Calculated properties

crystal	case	functional	remark	result
interstitial O at the Σ75 (3 $\bar{4}$ 0)/(2 $\bar{1}$1 10) 52.2° asymmetric grain boundary in CsCl-type RuAl	rank 3 among 127 sites, lowest MLIP energy first, solute density 0.75 nm⁻²	DFT-PBEsol	not checked against measurements	segregation energy E$_{seg}$ referenced to the lowest-energy site in bulk RuAl (negative = favorable) -1.77 eV
Si(111) with every top Si atom bearing a single H	etch step (*Si)2SiBr2 + Br(g) → (*Si)SiBr3 + *Si• (Br• breaking the Si-Si back bond; once the site has reacted with 1 HBr), cell area 1.15 nm²	rev-vdW-DF2//r2SCAN+rVV10	r2SCAN+rVV10 missed its lab check on barriers; its electronic state is in doubt; semilocal DFT tends to lower or remove radicals' barriers; the path was followed in a higher electronic state; the saddle covers only a later part of the step	activation barrier relative to the initial state 0.00 eV; effective activation energy E$_a$,eff (largest uphill climb from any state to a later one) 0.00 eV